1. AuCsI4O12(111) slab (space group No. 2): r2SCAN (remark: perhaps lowered by a distortion) γ_surf 0.33 J/m²